Simulation summary

[PBE] Hg4Te3Se (P-43m) (remark: doubtful): shear modulus (Hill average) = 10.41 GPa, Young's modulus (Hill average) = 28.39 GPa, Poisson's ratio (Hill average) = 0.363, longitudinal speed of sound in a polycrystal = 2.559 km/s, transverse speed of sound in a polycrystal = 1.185 km/s, elastic Debye temperature = 121.0 K
[PET-OMAD-S (machine-learned potential)] Ta5NbC6 (Pmmm): shear modulus (Hill average) = 151.9 GPa, Young's modulus (Hill average) = 390.3 GPa
[MACE-MPA-0 (machine-learned potential)] Li6MnCl8 (Fm-3m): shear modulus (Hill average) = 19.13 GPa, Young's modulus (Hill average) = 48.37 GPa, elastic constant C11 = 53.76 GPa, elastic constant C12 = 24.47 GPa, elastic constant C44 = 22.87 GPa, highest zone-centre vibration of the computed cell = 388.4 cm⁻¹
[PBEsol] cubic B4As3N (P-43m): shear modulus (Hill average) = 148.2 GPa, Young's modulus (Hill average) = 344.2 GPa, energy of mixing from BAs and BN in the F-43m structure = 446.6 meV/atom, Poisson's ratio (Hill average) = 0.161, Vickers hardness (empirical estimate) = 22.38 GPa, longitudinal speed of sound in a polycrystal = 8.468 km/s
[PET-OMAD-S+D3(BJ) (machine-learned potential)] monoclinic Hf2ZrS4TeSe (Cm): shear modulus (Hill average) = 30.69 GPa, Young's modulus (Hill average) = 73.98 GPa, highest zone-centre vibration of the computed cell = 315.2 cm⁻¹, energy of mixing from Hf2ZrS4Se2 and Hf2ZrS4Te2 in the C2/m structure = 3.047 meV/atom, Poisson's ratio (Hill average) = 0.205
[SevenNet-l3i5 (machine-learned potential)] orthorhombic Fe2PtPd (Cmmm): shear modulus (Hill average) = 53.28 GPa, Young's modulus (Hill average) = 145.2 GPa, Poisson's ratio (Hill average) = 0.362
[TPSS] rock-salt NaBr (Fm-3m): shear modulus (Hill average) = 11.25 GPa, Young's modulus (Hill average) = 27.95 GPa, elastic constant C11 = 37.74 GPa, elastic constant C12 = 8.21 GPa, elastic constant C44 = 9.37 GPa, Poisson's ratio (Hill average) = 0.242 [experimental value: shear modulus 11.4 GPa, Young's modulus 29.26 GPa (NaCl structure, polycrystal, 298 K, Voigt-Reuss-Hill average of single-crystal constants, from single-crystal elastic constants), C11 39.7 GPa (cubic, single crystal, 300 K), C12 9.7 GPa (rock-salt, single crystal, 293 K), C44 9.9 GPa (295 K), Poisson's ratio 0.264 (rock salt, 295 K, Hill average of single-crystal elastic constants, ultrasonic pulse)]
[LDA] orthorhombic MoW2Sn6 (C222): shear modulus (Hill average) = 80.83 GPa, Young's modulus (Hill average) = 206.1 GPa, highest zone-centre vibration of the computed cell = 215.7 cm⁻¹, energy of mixing from MoSn2 and WSn2 in the P6222 structure = -2.663 meV/atom, Poisson's ratio (Hill average) = 0.275, longitudinal speed of sound in a polycrystal = 4.739 km/s
[PET-OMat-S (machine-learned potential)] InAlPSb (P3m1): shear modulus (Hill average) = 21.40 GPa, Young's modulus (Hill average) = 55.96 GPa, elastic constant C11 = 71.76 GPa, elastic constant C12 = 32.13 GPa, elastic constant C13 = 32.85 GPa, elastic constant C33 = 102.7 GPa
[EAM (force field)] trigonal PtCuAl3 (P3m1) (remark: doubtful: it relaxed to a cell whose proportions differ from the given one's by over 8%): shear modulus (Hill average) = 12.60 GPa, Young's modulus (Hill average) = 36.08 GPa, elastic constant C11 = 108.5 GPa, elastic constant C12 = 99.76 GPa, elastic constant C13 = 59.98 GPa, elastic constant C33 = 130.8 GPa
[PBEsol] MoWO6 (Amm2): shear modulus (Hill average) = 61.47 GPa, Young's modulus (Hill average) = 160.6 GPa, Poisson's ratio (Hill average) = 0.306, longitudinal speed of sound in a polycrystal = 6.281 km/s, transverse speed of sound in a polycrystal = 3.320 km/s, elastic Debye temperature = 458.6 K
[PBE] hexagonal Sc2SeTe2 (P-6m2): shear modulus (Hill average) = 16.62 GPa, Young's modulus (Hill average) = 44.80 GPa, elastic constant C11 = 74.92 GPa, elastic constant C12 = 57.14 GPa, elastic constant C13 = 12.08 GPa, elastic constant C33 = 127.9 GPa
[PET-MAD-S 1.6+D3(BJ) (machine-learned potential)] GaAlTe2 (P3m1): shear modulus (Hill average) = 16.49 GPa, Young's modulus (Hill average) = 40.47 GPa, elastic constant C11 = 75.38 GPa, elastic constant C12 = 19.85 GPa, elastic constant C13 = 8.15 GPa, elastic constant C33 = 28.36 GPa
[PET-OMAD-S+D3(BJ) (machine-learned potential)] In2Ga2P2SbAs (Cm): shear modulus (Hill average) = 27.30 GPa, Young's modulus (Hill average) = 71.52 GPa, highest zone-centre vibration of the computed cell = 355.6 cm⁻¹, energy of mixing from InGaPSb and InGaPAs in the Cm structure = 29.37 meV/atom, Poisson's ratio (Hill average) = 0.310, Vickers hardness (empirical estimate) = 4.123 GPa
[MACE-MPA-0+D3(BJ) (machine-learned potential)] monoclinic Sb4S3Te3 (Cm): shear modulus (Hill average) = 16.62 GPa, Young's modulus (Hill average) = 44.30 GPa
[PET-OMat-S (machine-learned potential)] Ru2Ni3PtAl6 (Cm): shear modulus (Hill average) = 74.25 GPa, Young's modulus (Hill average) = 195.1 GPa, highest zone-centre vibration of the computed cell = 373.7 cm⁻¹, energy of mixing from RuNi2Al3 and RuPt2Al3 in the Cmmm structure = 3.158 meV/atom, Poisson's ratio (Hill average) = 0.314, longitudinal speed of sound in a polycrystal = 5.911 km/s
[MACE-MPA-0 (machine-learned potential)] monoclinic In3GaSc2N6 (Cm): shear modulus (Hill average) = 48.48 GPa, Young's modulus (Hill average) = 128.0 GPa, highest zone-centre vibration of the computed cell = 605.3 cm⁻¹, Poisson's ratio (Hill average) = 0.320, longitudinal speed of sound in a polycrystal = 5.776 km/s, transverse speed of sound in a polycrystal = 2.971 km/s
[MACE-MPA-0+D3(BJ) (machine-learned potential)] rhombohedral In4SeS3 (R3m): shear modulus (Hill average) = 19.55 GPa, Young's modulus (Hill average) = 48.71 GPa, elastic constant C11 = 78.75 GPa, elastic constant C12 = 28.10 GPa, elastic constant C13 = 8.38 GPa, elastic constant C33 = 52.35 GPa
[PET-OMat-S (machine-learned potential)] monoclinic Ta3TiGe2Si6 (C2): shear modulus (Hill average) = 111.8 GPa, Young's modulus (Hill average) = 273.3 GPa, highest zone-centre vibration of the computed cell = 389.9 cm⁻¹, energy of mixing from Ti2GeSi3 and Ta2GeSi3 in the C2 structure = -6.926 meV/atom
[PET-OMat-S+D3(BJ) (machine-learned potential)] tetragonal CuCd2ScS4 (I-42m): shear modulus (Hill average) = 13.05 GPa, Young's modulus (Hill average) = 36.78 GPa, elastic constant C11 = 77.40 GPa, elastic constant C12 = 62.34 GPa, elastic constant C13 = 62.93 GPa, elastic constant C33 = 77.95 GPa
[LDA] rhombohedral GeBiSbTe4 (R3m): shear modulus (Hill average) = 27.31 GPa, Young's modulus (Hill average) = 67.36 GPa, elastic constant C11 = 86.74 GPa, elastic constant C12 = 21.82 GPa, elastic constant C13 = 28.40 GPa, elastic constant C33 = 54.64 GPa
[PET-OMAD-S (machine-learned potential)] In3Ga2P5 (I-4m2): shear modulus (Hill average) = 34.59 GPa, Young's modulus (Hill average) = 89.07 GPa, elastic constant C11 = 123.9 GPa, elastic constant C12 = 30.43 GPa, elastic constant C13 = 54.57 GPa, elastic constant C33 = 102.1 GPa
[LDA] SnGeO2 (P4mm): shear modulus (Hill average) = 32.30 GPa, Young's modulus (Hill average) = 81.12 GPa, Poisson's ratio (Hill average) = 0.256
[MACE-MPA-0 (machine-learned potential)] orthorhombic Ca2HfZrS6 (Pmc2_1): shear modulus (Hill average) = 25.79 GPa, Young's modulus (Hill average) = 66.57 GPa, highest zone-centre vibration of the computed cell = 344.0 cm⁻¹, energy of mixing from CaZrS3 and CaHfS3 in the Pnma structure = 0.345 meV/atom, Poisson's ratio (Hill average) = 0.290, longitudinal speed of sound in a polycrystal = 4.609 km/s
[MACE-MPA-0 (machine-learned potential)] Hf3Co3Ge2Si (P-6): shear modulus (Hill average) = 86.37 GPa, Young's modulus (Hill average) = 222.4 GPa, elastic constant C11 = 258.1 GPa, elastic constant C12 = 111.9 GPa, elastic constant C13 = 142.8 GPa, elastic constant C33 = 261.7 GPa
[PET-OMAD-S+D3(BJ) (machine-learned potential)] monoclinic Cs5AgSeS2 (Cm): shear modulus (Hill average) = 7.03 GPa, Young's modulus (Hill average) = 18.20 GPa, highest zone-centre vibration of the computed cell = 252.5 cm⁻¹, energy of mixing from Cs5AgSe3 and Cs5AgS3 in the P31m structure = -2.625 meV/atom, Poisson's ratio (Hill average) = 0.295, longitudinal speed of sound in a polycrystal = 2.285 km/s
[PBEsol] VCoNiSi3 (R3m): shear modulus (Hill average) = 96.49 GPa, Young's modulus (Hill average) = 248.7 GPa, elastic constant C11 = 339.8 GPa, elastic constant C12 = 135.5 GPa, elastic constant C13 = 115.7 GPa
[EAM (force field)] tetragonal MoFePt2 (P4/mmm): shear modulus (Hill average) = 48.59 GPa, Young's modulus (Hill average) = 134.9 GPa, elastic constant C11 = 317.0 GPa, elastic constant C12 = 127.6 GPa, elastic constant C13 = 182.2 GPa, elastic constant C33 = 209.2 GPa
[MACE-MPA-0 (machine-learned potential)] TiIrSi2 (Pmc21): shear modulus (Hill average) = 38.99 GPa, Young's modulus (Hill average) = 108.5 GPa
[PBEsol] tetragonal SiGe5N8 (I-4): shear modulus (Hill average) = 107.5 GPa, Young's modulus (Hill average) = 274.5 GPa, highest zone-centre vibration of the computed cell = 865.3 cm⁻¹, energy of mixing from Si3N4 and Ge3N4 in the I-43d structure = 2.824 meV/atom, Poisson's ratio (Hill average) = 0.277, Vickers hardness (empirical estimate) = 16.23 GPa
[PET-MAD-S 1.6 (machine-learned potential)] orthorhombic K8SbP5 (Amm2): shear modulus (Hill average) = 11.89 GPa, Young's modulus (Hill average) = 29.81 GPa, highest zone-centre vibration of the computed cell = 451.8 cm⁻¹, energy of mixing from K4Sb3 and K4P3 in the Cmcm structure = 21.65 meV/atom, Poisson's ratio (Hill average) = 0.253, longitudinal speed of sound in a polycrystal = 4.021 km/s
[PET-OMat-S (machine-learned potential)] tetragonal CaLa3In4 (I4mm): shear modulus (Hill average) = 22.33 GPa, Young's modulus (Hill average) = 57.14 GPa, highest zone-centre vibration of the computed cell = 158.9 cm⁻¹, energy of mixing from CaIn and LaIn in the I4/mmm structure = -7.505 meV/atom, Poisson's ratio (Hill average) = 0.279, longitudinal speed of sound in a polycrystal = 3.416 km/s